First-principles data

DFT (r2SCAN) run on amorphous In-Ga oxide (In:Ga = 1:2), O atom (of those within 4 Å) whose 1s level changes most at an O vacancy holding one H (charge -1; with two electrons trapped on metals) (remark: such values missed their lab check; a learned potential made the glass; some sites may ionize in a larger cell; some sites aren't minima in HSE06; some sites include a lasting rearrangement of the glass; most sites are probably less stable than at charge +1) finished: ¹⁷O C_Q magnitude (mean of the 3 sites with 2 In and 2 Ga neighbors) = 3.03 MHz, ¹⁷O C_Q magnitude (mean of the 8 sites with 1 In and 2 Ga neighbors) = 4.89 MHz
DFT (r2SCAN) run on amorphous 3:1:1 indium-gallium-zinc oxide, O atom (of those within 4 Å) whose 1s level changes most at an O vacancy (charge 0) (remark: such values missed their lab check; a learned potential made the glass; some sites may ionize in a larger cell; some sites aren't minima in HSE06; some sites include a lasting rearrangement of the glass) finished: unsigned ¹⁷O QCC (C_Q), avg. of 31 sites = 3.59 MHz, lowest absolute value of C_Q(¹⁷O) across 31 sites = 1.00 MHz, largest absolute ¹⁷O quadrupole coupling constant C_Q among 31 sites = 6.47 MHz, 1σ dispersion in the magnitude of C_Q (e²qQ/h) for ¹⁷O over 31 sites = 1.53 MHz, ¹⁷O C_Q magnitude (mean of the 3 sites with 2 In and 1 Ga neighbors) = 4.56 MHz, magnitude of the ¹⁷O quadrupole coupling constant C_Q (e²qQ/h), mean of 3 sites bonded to 2 In, 1 Ga and 1 Zn = 3.19 MHz